Computed values

| Crystal | Symmetry | Case | Method | Remark | Result |
|---|---|---|---|---|---|
| layered hexagonal AlN constrained to remain unbuckled with Sc/(total cations) = 41.7% and the dopants filling entire cation rows along the c direction | - | fully relaxed Al28Sc20N48 supercell | DFT (PBEsol) | not checked against measurements | ΔE vs. wurtzite (B4) 38.3 meV per formula unit |
| wurtzite GaN | P63mc | Si on Ga's site next to a vacancy of Ga, charge 0, spin 1, about C1 symmetry, nucleus: N with 3 Ga at 1.92 to 1.93 Å, with the most spin | DD-PBE0 on HSE06 geometries | the ground state is unsure | isotropic part of the nitrogen-14 hyperfine tensor 16.6 MHz; ¹⁴N anisotropic hyperfine constant b (A∥ = a + 2b) 18.6 MHz; quadrupolar coupling constant C_Q for nitrogen-14 3.98 MHz; Voronoi spin population of the atom 0.817 electrons |
| Rh | Fm-3m | impurity-diffusion jump of one chromium atom into a neighboring rhodium vacancy, 2.69 Å hop along (0, 0.5, 0.5) in fractional coordinates | r²SCAN + a wind-force scattering model | this method missed its lab check; the calculated sign isn't robust; its sign is often wrong in transition metals | electromigration wind-force coefficient K, Z*_wind × ρ, with j parallel to the jump vector (negative = force in the direction of electron flow) 11 μΩ-cm |
| wurtzite-phase Al0.75Sc0.25N (0001) layer between two grounded N-terminated TaN (111) contacts | - | 8 cation layers, ordered alloy whose minority cations form zigzag chains, rocksalt TaN pseudomorphic to the film, single ferroelectric domain, abrupt junctions | PBEsol on r²SCAN+rVV10 geometries | the same calculation in HSE06 missed its lab check; an electrode reconstructed | φ_Bn at the interface where P points from the electrode into the film 1.56 eV; electron injection barrier at the electrode to which the polarization points 1.94 eV; E_F − E_V at the interface that the polarisation points away from 2.15 eV; hole Schottky barrier height with polarization pointing toward the interface 1.77 eV |
| first intermediate in the aqueous cleavage of the Hf-O bond of Hf(OH)3-OSi(OH)3 (a cluster model of a silicate of Hf) by HF with H3O⁺ | - | 3 further explicit waters, etchant at 1 mol/L, its parts already together, a path on which the metal first binds the new group; at this point: with the bond whole and a new group other than water on the metal | ωB97M-V/SMD//B3LYP-D4 | - | Wiberg bond order between the central Hf and the leaving O 0.79; net atomic charge of the hafnium centre from intrinsic atomic orbitals 1.79 e; net atomic charge of the leaving O from IAO population analysis -0.94 e; Hf–F Wiberg index for the newly created bond 0.70 |
| reaction SiH2ClI(g) → SiH2I(g) + Cl(g) | - | - | B2GP-PLYP-D3(BJ)//ωB97X-D3(BJ) | not checked against measurements | BDE(0 K) 4.51 eV |
| amorphous Al2O3 with 7.2 OH per nm² | - | HfCl4 adsorbed on a full inhibitor layer of aniline (bound by aniline + OH* → C6H6N* + H2O; 4.5 per nm²), less one molecule per cell,, 1.11 nm² cell | transition-state theory on r²SCAN+rVV10 | not checked against measurements; one patch of a glass that a learned potential made; the slab has a lower form; with estimated vibrations | Arrhenius E_a for molecular desorption at 250 °C 1.39 eV; base-10 logarithm of the Arrhenius A factor for non-dissociative desorption in s⁻¹ at 250 °C 17.0; lg(k_des/s⁻¹), molecular desorption, T = 150 °C 0.5; lg(k_des/s⁻¹), molecular desorption, T = 250 °C 3.7; lg(k_des/s⁻¹), molecular desorption, T = 350 °C 5.8 |
| Ta at the Σ13 (31-40)[0001] symmetric tilt grain boundary in hcp Ru | - | one solute atom per 0.83 nm² | DFT (r2SCAN) | only its sign was checked against measurements; the host has moments that may be an artifact | Rice-Wang change in work of separation per solute atom, solute at its most stable site on either fracture surface (negative if embrittling) 0.44 eV; solute-induced change in work of separation, with the solute at its most stable site on either fracture surface 0.08 J/m^2 |
| gaseous SO2(OH)⁺ | - | singlet, cation of: hydroxodioxosulfur | ωB97X-D3(BJ) | - | shortest centre–ligand S–O bond distance 1.393 Å; max. central atom-ligand distance d(S-O) 1.513 Å; θ_min(O–S–O) 112 deg; largest O–S–O bond angle 132 deg |
| Cu | Fm-3m | cleavage through a sheet of Ni on Cu sites in the (111) plane, 4.52 Ni per nm² or 1 per 4 primitive cells of the plane, neutral cell, cut between atomic planes 2.06 Å apart | PBEsol on rescaled r²SCAN geometries | the same calculation in r2SCAN missed its lab check | change in relaxed ideal work of fracture per Ni atom (energy at the new surface minus that in the bulk, negative if embrittling) 0.26 eV; relative change in relaxed cleavage energy compared with the pristine crystal 5.8 % |
| gaseous MoHF4 | - | name: tetrafluorohydridomolybdenum | ωB97M-V//ωB97X-D3(BJ) | not checked against measurements; spin-contaminated; lacks the spin-orbit correction | adiabatic ionization energy (rearranged cation) 9.24 eV |
| beta-Si3N4 | - | complex of substitutional aluminum on the silicon site and the oxygen interstitial, charge +1, spin 1, about C1 symmetry, nucleus: N with 2 Si at 1.77 to 1.78 Å and 1 Al at 1.88 Å, with the most spin | r²SCAN on HSE06 geometries | in a test radical the isotropic part was over 25% off the all-electron value | isotropic part of the nitrogen-14 hyperfine tensor 17.9 MHz; ¹⁴N anisotropic hyperfine constant b (A∥ = a + 2b) 14.1 MHz |
| gas-phase ion-pair dissociation e⁻ + H2CN → HCN⁺ + H⁻ + e⁻ | - | parent molecule: methaniminyl radical | ωB97M-V//ωB97X-D3(BJ) | not checked against measurements | minimum energy thermochemically required for the reaction at 0 K 13.76 eV |
| bixbyite In2O3 | Ia-3 | substitutional beryllium on the indium site, indium site having 6 oxygen neighbours, mean distance 2.19 Å, excess of spin-up over spin-down worth 2 μB at charge +1 and 1 μB at charge 0 | DFT (r2SCAN) | the same atoms are lower as another defect; the host also self-traps holes; such energies were too low in their lab check | E_opt (vertical), hole photoionization to the valence band from charge +1 0.91 eV |
| gaseous Mo((CH3)3CNH)Cl3 | - | - | PBE0-D3(BJ)//ωB97X-D3(BJ) | the singlet is spin-contaminated, so the true gap may be twice this | singlet–triplet gap (E_S − E_T) 29.7 kJ/mol |
| Si(100)(2×1) with 0.5 ML OH and 0.5 ML H paired on each dimer, with OH confined to one side of the row | - | Zr atom (bonded to 4 N, and to O of the surface) of intact adsorbed Zr(NMe2)4, adsorbed at a surface density of 0.85 × 10¹⁴ per cm² | r²SCAN on r²SCAN+rVV10 geometries | at best metastable, as a reacted form is lower | Bader atomic charge q(Zr) in the electronic ground state 2.37 e; final-state Bader charge of Zr, including the core-hole charge 2.27 e; adsorbate Bader electron gain in the core-hole state (overstates charge transfer) 0.14 |